When an isolated Ti adatom on Cu(110) under 3% biaxial compressive strain is calculated with transition-state theory on PBEsol with r2SCAN+rVV10's prefactor (remark: not checked against measurements; the adatom is metastable, as it's lower once it enters or rearranges the surface; the prefactor is assumed, and may be tenfold off), the atomic exchange rate per path, adatom with surface atom, at 25 °C is 1.2e+11 s⁻¹. We ran ωB97X-D3(BJ) on the gas-phase reaction Rh(EtCp)(CO)2 + CH3 ⟶ Rh(cyclo[C(CHCH3)CHCHCHCH])(CO)2 + CH4, an abstraction and found that its ΔS_r(T = 298 K, P = 1 bar) is 0.9 J/(mol K) and its zero-point vibrational energy contribution to the heat of reaction is 1.9 kJ/mol. We ran r2SCAN+rVV10 on the reaction In-O-H* + SiH3(NiPr2) → In-O-SiH3* + HNiPr2 (next cycle's ligand exchange; following O-H* + InMe3 → O-InMe2* + CH4 and then O-InMe2* + H2O → O-InMe(OH)* + CH4 and then O-InMe(OH)* + H2O → O-In(OH)2* + CH4; the grafted In is bonded to one O and one OH of the surface) on α-cristobalite SiO2(101) with 4.9 single silanols per nm² (1.63 nm² cell) (remark: the starting surface has a lower form) and found that its vibrational zero-point contribution to the energy barrier from the adsorbed state is -0.07 eV, its ZPE correction to the TS energy (relative to separated reactants) is -0.05 eV and its zero-point vibrational energy (ZPVE) correction to the adsorption energy prior to reaction is 0.02 eV. We ran r2SCAN+rVV10//rev-vdW-DF2 on Al(CH3)F2(ads) → AlF2(ads) + CH3(ads) on mixed-terminated (Al/Ru) RuAl(110) (remark: this method puts whole depositions too far uphill; the slab's lower magnetic state isn't used) and found that its energy of reaction with all species adsorbed separately is -0.07 eV. When an iridium-for-silicon substitution in zinc-blende Si0.5Ge0.5 (atomically ordered alloy, net magnetization 1 μB/cell (q = 0), 0 μB/cell (q = -1)) is calculated with r2SCAN + one-dimensional multiphonon theory with HSE06 coupling (remark: the same atoms are lower as another defect; the spin is unsure; the carrier changes its orbital on the way; depends on where the coupling is taken; such values missed their lab check badly, and real capture can be far faster), the electron capture cross-section σ_n at 300 K via direct multiphonon emission, defect charge q = 0 before capture is 1.6e-15 cm². We ran DFT (r2SCAN) on interfacial Cr in the Mo(110)/Si3N4(0001) coincidence interface (beta polymorph of Si3N4) (on the most open Mo position, 1 solute per 1.05 nm², 15:2 surface-cell ratio, 19.5° in-plane rotation, Si3N4 under 3.6% and 1.5% strain) (remark: not checked against measurements; an idealized interface, with no sites tried inside the Si3N4) and found that its solute segregation energy, referenced to a substitutional site in bulk Mo (negative values favour segregation) is -0.25 eV. When the reaction AsH2C(CH3)3(g) + Cl* → AsHC(CH3)3* + HCl(g) (exchange with a surface group; the molecule's H atom bonds to the surface group's Cl atom, and the rest of the molecule stays on the surface) at a surface In atom on otherwise clean InP(001)-2×4 with mixed dimers (a neighbouring P bears H, 2.77 nm² cell) is calculated with rev-vdW-DF2//r2SCAN+rVV10 (remark: not checked against measurements; a higher saddle may lie on the way; the barrier may be largely the molecule's release from another site), the activation energy E_a measured from the adsorbed state is 1.54 eV, the ΔE‡ relative to separated reactants is 0.75 eV, the reverse energy barrier from the product state before desorption is 0.05 eV and the overall E_a (max. rise from any state to a later state, incl. desorption) is 1.68 eV. We ran PBEsol ΔSCF on r2SCAN+rVV10 geometries on a C atom (in C3H10NSi; bonded to 3 H and Si; one of 3 alike) of reacted SiMe3(NHSiMe3) (split into C3H9Si (on Si) and C3H10NSi (on Si)) on bare (010) surface of NiSi (space group Pnma, b < a and b < c) (at a coverage of 0.44/nm²) (remark: not checked against measurements; the thin slab distorts; the surface is metastable, as it has a lower form; other products may be lower; a charge-transfer final state, so the main line may lie higher) and found that its core-level C 1s binding-energy shift (relative to C bonded to 3 H and Si in gaseous SiMe3(NHSiMe3), after adding the adsorbate-free surface's work function) is -0.57 eV. When O3 on Ru(0001) with 1.3 cod nm⁻² preadsorbed (1.59 nm² cell, cod: 1,5-cyclooctadiene) is calculated with rev-vdW-DF2 (remark: includes a transfer of charge that depends on the cell, and is probably overstated; an adsorbed state may be short-lived; only a state on top of the layer, and a chemisorbed one may have been missed; it may split as it lands), the net Bader charge of the adsorbate is -0.56 e, the ΔWF on adsorption is 1.13 eV and the largest harmonic frequency of the adsorbed species is 1023 cm-1. When the reaction Ga-O + CH3OH → Ga-OCH3 + H-O of one molecule with one Ga-O bond in InGaZnO4 (amorphous) (at one 1.84 Å bond picked for a low product, with the attacked Ga bonded to 4 O, and the leaving O to 2 Ga and 1 Zn at angles of 111° and 123° to the bond, at the transition state) is calculated with r2SCAN+rVV10 (remark: a learned potential made the glass; other bonds change too), the Ga–O distance (attacked atom to leaving atom) is 1.94 Å, the internuclear distance r between the attacked gallium and the oxygen of the attacking molecule is 2.56 Å, the distance between the attacking molecule's oxygen and the transferring hydrogen is 1.02 Å and the d(O_leaving–H_transferred) is 1.44 Å. We ran PBEsol + dilute-defect thermodynamics with r2SCAN vibrations on Al on Pd's site paired with interstitial Pd in PdAl (P213) (lowest such form found) (remark: not checked against measurements) and found that its log10 c_eq (per lattice site) at 400 °C, stoichiometric composition is -25.7, its log10 of the equilibrium defect concentration per lattice site at 400 °C with 0.2 at.% excess Al is -21.5 and its log10 of the equilibrium defect concentration per lattice site at 400 °C with 0.2 at.% excess Pd is -29.8. We ran hybrid DFT (HSE06) on an yttrium–yttrium defect pair (Y_Al–Y_Al) in alpha-Al2O3 (R-3c) (charge +1, spin 1/2, about C1 symmetry, nucleus: O with 3 Al at 1.88 to 2.01 Å and 1 Y at 2.51 Å, with the most spin) and found that its ¹⁷O principal hyperfine coupling constant (smallest in magnitude) is 48.2 MHz, its oxygen-17 hyperfine interaction tensor eigenvalue with the middle absolute value is 48.3 MHz, its ¹⁷O HFC principal value A_ii (greatest in magnitude) is -241 MHz and its core spin-polarisation contribution to A_iso(¹⁷O) is 81.5 MHz. When the aqueous cleavage of the Cd-Se bond of Cd(OH)(H2O)2-SeH (a cluster model of CdSe) by acid hydrolysis with H3O⁺ (3 further explicit waters, etchant at 1 mol/L, hydrolysis) is calculated with LC-ωPBE-D3(BJ)/SMD//B3LYP-D4 (remark: this method missed its lab check; the change with temperature is unreliable; a structure keeps a stray imaginary mode; the metal has fewer neighbors than in many solids, so may react far more easily than its film; the metal may hold too few waters; ωB97M-V's barriers on metals are below measured ones), the base-10 logarithm of the per-bond Eyring rate in s⁻¹ at 80 °C and an etchant concentration of 1 mol L⁻¹ is 5.6 and the base-10 logarithm of the per-bond Eyring rate in s⁻¹ at 160 °C and an etchant concentration of 1 mol L⁻¹ is 7.0. When the aqueous oxidation of the Si-Si bond of SiH-Si under the dimer of a nine-atom cage cut from Si(100) and capped with H (a cluster model of silicon) by peracetic acid (3 further explicit waters, etchant at 1 mol/L, multistep oxidation) is calculated with ωB97M-V/C-PCM//B3LYP-D4 (remark: this method missed its lab check), the Gibbs energy change ΔG for forming the prereaction complex from the separated reactants at 25 °C is 33.5 kJ/mol, the G_rel (intermediate, scissile bond intact, 25 °C, zero at separated reactants) is 93.2 kJ/mol, the Gibbs free energy change from the free reactants to the second transition state (Si–O bond forms as the Si–Si and O–O bonds break) at 25 °C is 118.8 kJ/mol and the relative Gibbs energy of the post-reaction complex (25 °C, separated reactants as zero) is -448.2 kJ/mol. When a bilayer of GaSe-type Ga2SSe (S-Ga-Ga-Se from the bottom) on ZrS2 in AbC AbbA stacking (site order bottom to top, uppercase = anion, coherently strained layers) is calculated with DFT-LDA (remark: not checked against measurements), the d_int (distance between the layers' facing atomic planes) is 2.807 Å, the out-of-plane potential difference (top minus bottom, in vacuum) is 278.1 mV, the rigid-layer shear (C) mode frequency is 21.4 cm-1 and the interlayer breathing mode frequency in the rigid-layer approximation is 36.7 cm-1. When a C atom (in C12H33HfN4; bonded to 3 H and N; C-N 1.45 Å; one of 3 alike) of reacted Hf(NEtMe)4 (turned into C12H33HfN4 (with H from the slab, on O)) on (0001) surface of β-Si3N4 with OH and NH coverages of 6.0 and 6.0 nm⁻² (at a coverage of 0.67/nm²) is calculated with PBEsol ΔSCF on r2SCAN+rVV10 geometries (remark: its lab check passed, but had no case like this; the surface is metastable, as it has a lower form; other products may be lower), the E_B(C 1s) (adsorbate-free surface E_vac = 0, calibrated to one experimental line) is 290.88 eV.